First-principles data

r2SCAN predicts that AgCr2O8Y (I-4m2, tetragonal) has a ratio of bulk modulus to shear modulus of 3.42, a speed of sound (longitudinal) of 5.55 km/s, a shear-wave speed c_s of 2.54 km/s, an average acoustic velocity of 2.87 km/s, a T_Debye of 360 K and a κ_min of 1.1 W/(m K).

r2SCAN gives Sc5Ga3 (P63/mcm) an intraband plasma frequency of 1.82 eV, an RMS Fermi velocity of 1.55 ×10⁵ m/s, a ρ·λ of 26.1 ×10⁻¹⁶ Ω m², a smallest intraband plasma frequency of 1.75 eV, a largest principal value of ω_p of 1.85 eV and a resistivity–mean free path product along the best axis of 24.4 ×10⁻¹⁶ Ω m².

r2SCAN gives TaVIrPt (Pmmm) a V/N of 15.0 Å³ per atom.

r2SCAN predicts that CaLa2Mg (P4mm, tetragonal) has an E_form of -0.03 eV/atom.

r2SCAN predicts that TlMnIn4S8 (R3m) has a magnetization M of 0.00 μ_B/atom.

r2SCAN+U+rVV10 gives Br5MnRbSr (C2/c, monoclinic) an energy above the hull (EAH) of 78 meV/atom and a density of 3.50 g cm⁻³.

r2SCAN predicts that Cs3Rb2AtO6 (C2/m) has a ΔE(VB1–VB2) of 0.00 eV.

r2SCAN predicts that InIrSb (F-43m, cubic) has a DOS at the Fermi level (SOC included) of 0.45 per eV per atom.

r2SCAN gives Sr3Pd2Au2Ge4 (Immm) an intraband plasma frequency of 3.76 eV, an RMS Fermi velocity of 4.80 ×10⁵ m/s, a ρ·λ of 18.2 ×10⁻¹⁶ Ω m², a smallest intraband plasma frequency of 2.42 eV, a largest principal value of ω_p of 4.32 eV and a resistivity–mean free path product along the best axis of 13.9 ×10⁻¹⁶ Ω m².

r2SCAN predicts that CaNiPd (Imma) has an average Ca Bader charge of 1.32 e, an average Ni Bader charge of -0.42 e and an average Pd Bader charge of -0.90 e.

r2SCAN predicts that AlCaGa (C2/m, monoclinic) has a mean ε2 over 800–2500 nm (interband only, no Drude term) of 26.

r2SCAN gives PtRh9W2 (P4/mmm, tetragonal) an average W Bader charge of 1.15 e, an average Rh Bader charge of -0.21 e and an average Pt Bader charge of -0.39 e.

r2SCAN gives Al4Au3SnSr2 (P-4m2, tetragonal) an Au 5d electron count per atom (filled states) of 9.6, a gold 5d band centre (filled states only, Fermi level at zero) of -5.35 eV, an Al 3p electron count per atom (filled states) of 2.5, an aluminum 3p band centre (filled states only, Fermi level at zero) of -3.00 eV, a Sn 5s electron count per atom (filled states) of 1.3 and a tin 5s band centre (filled states only, Fermi level at zero) of -7.88 eV.

r2SCAN predicts that CTaZr (P3m1, trigonal) has an intraband plasma frequency of 3.63 eV, an RMS Fermi velocity of 3.77 ×10⁵ m/s, a ρ·λ of 15.0 ×10⁻¹⁶ Ω m², a smallest intraband plasma frequency of 3.49 eV, a largest principal value of ω_p of 3.70 eV and a resistivity–mean free path product along the best axis of 14.8 ×10⁻¹⁶ Ω m².

r2SCAN predicts that AlNi2P (P2_1/c, monoclinic) has a V/N of 12.2 Å³ per atom.

r2SCAN+rVV10 predicts that ruthenium monosulfide (P4/nmm, tetragonal) has a V_zz(Ru) of 3.03 ×10²¹ V/m², an electric field gradient asymmetry η at the ruthenium nucleus of 0.00, a magnitude of e²qQ/h at the Ru site of 33.7 MHz, a highest Ru NQR frequency of 10.1 MHz, a V_zz(S) of -6.42 ×10²¹ V/m² and an electric field gradient asymmetry η at the sulfur nucleus of 0.00.